Cu2Nb8O21 in C2/m, no. 12 by r2SCAN meta-GGA => net spin moment 0.00 μB/atom
ordered Mg0.5Cd0.5SnP2 in I-4, no. 82 by r²SCAN+rVV10 => elongation of the Wulff shape 1.03, particle flatness (Wulff model) 1, percentage of total facet area from the dominant form in the equilibrium morphology 27 %, average surface energy of the equilibrium crystal shape 0.91 J m-2, 5 nm particle formation energy -0.110 eV/atom, equilibrium crystal shape (ECS) sphericity Ψ 0.97
NaCl-type neodymium bismuthide, ion: Bi, by: vacancy, directions: 1 by r²SCAN+rVV10 (on a learned potential's structures, which DFT didn't relax again where its forces were small, with any size correction from that potential's own relaxations) => Em(V_Bi) along the lowest-barrier path 2.73 eV
HfZr in P-6m2, (10-11) surface by r2SCAN meta-GGA (remark: on the Hf side of (10−11), with the saddle 0.84 eV below the gas) => dissociative adsorption barrier of gas-phase H2O (r2SCAN) 0.00 eV
Er3HfN4 in Cmmm, no. 65 by r2SCAN meta-GGA => bulk modulus B0 210 GPa
Sr2BN2F in Pnma, no. 62 by an optimally tuned hybrid (PBE-based) => optimally tuned αSR 28.6 %, quadratic spread of the Wannier function used to tune the functional 3.68 Å²
TaW2B4 in Immm, no. 71 by r2SCAN meta-GGA => net spin moment 0.00 μB/atom
cubic magnesium peroxide by r2SCAN meta-GGA (remark: without LO-TO splitting) => highest phonon wavenumber at q = 0 (without LO–TO splitting) 909 cm⁻¹
(11-24)-oriented LaMgAl4 surface in P6/mmm, no. 191 by r2SCAN meta-GGA => electron work function 3.82 eV
calcium nitride (Ca3N2) in Ia-3, no. 206, treated as non-magnetic by r2SCAN meta-GGA => volume 18.5 Å³/atom
La2Fe2P2N in C2/m, no. 12 by r2SCAN meta-GGA => net spin moment 0.00 μB/atom
ordered InAs0.5P0.5 in P-4m2, no. 115 by r²SCAN+rVV10 => density ρ 5.20 g/cm³, ΔE vs. competing phases 5 meV atom⁻¹, atomisation energy per atom 3.33 eV/atom